First-principles data

Sc3S4 (#139), (100)-plane biaxial strain: +0.8% / PBEsol / intrinsic resistivity at 300 K 24.2 μΩ-cm
ScTiB4 (#191) / PBEsol (remark: doubtful: two programs disagree under PBEsol) / intrinsic resistivity at 300 K 6.5 μΩ-cm
SrCa3Li2 (#99), lattice parameters set to SrCa3Zn2 values / r2SCAN / intrinsic resistivity at 300 K 15.3 μΩ-cm
Rh3Pt (#139) / PBEsol / intrinsic resistivity at 300 K 5.7 μΩ-cm
Y4NS3 (#139) / PBEsol / intrinsic resistivity at 300 K 27.4 μΩ-cm
BaMgGa (#129) / PBEsol / intrinsic resistivity at 300 K 74.7 μΩ-cm
Ti2GeN (#194) / PBEsol / intrinsic resistivity at 300 K 16.8 μΩ-cm
Mg3Cu3In (#166) / PBEsol / intrinsic resistivity at 300 K 7.9 μΩ-cm
MgZr2Rh (#99) / PBEsol / intrinsic resistivity at 300 K 18.4 μΩ-cm
PdNiAgIn2 (#156), at p = 12 GPa / PBEsol / intrinsic resistivity at 300 K 8.4 μΩ-cm
IrCu2Zn (I4/mmm) / r2SCAN / intrinsic resistivity at 300 K 11.1 μΩ-cm
NiSi2 (Fm-3m), +1% biaxial strain in the (001) plane / r2SCAN / intrinsic resistivity at 300 K 11.5 μΩ-cm; vs lab value: unstrained NiSi2 (Fm-3m): resistivity 50 μΩ cm (approximate value, silicide formed at 750 C)
SrRu2SiP (#107) / PBEsol / intrinsic resistivity at 300 K 19.6 μΩ-cm
RhNi4Al5 (#123) / r2SCAN / intrinsic resistivity at 300 K 8.2 μΩ-cm
V4InC2As (P-6m2) / r2SCAN / intrinsic resistivity at 300 K 45.4 μΩ-cm
Ag2AuIn (#123) / r2SCAN / intrinsic resistivity at 300 K 6.6 μΩ-cm
LaAuAl (#189), lattice parameters set to LaNiAl values / PBEsol / intrinsic resistivity at 300 K 36.8 μΩ-cm
TiVW (#129) / PBEsol / intrinsic resistivity at 300 K 43.5 μΩ-cm
NiAl7 (#12) / PBEsol / intrinsic resistivity at 300 K 9.9 μΩ-cm
Ti4C2GeZn (#187), lattice parameters set to Ti4C2GeSn values / r2SCAN / intrinsic resistivity at 300 K 30.2 μΩ-cm
ScZrCu2Ga2 (#187), lattice parameters set to YZrCu2Ga2 values / r2SCAN / intrinsic resistivity at 300 K 85.4 μΩ-cm
CaAgGa2Si (#44) / PBEsol / intrinsic resistivity at 300 K 16.8 μΩ-cm
Zr2TiNbN4 (#156) / PBEsol / intrinsic resistivity at 300 K 30.2 μΩ-cm
TaMoRu3Rh3 (#187) / PBEsol / intrinsic resistivity at 300 K 20.8 μΩ-cm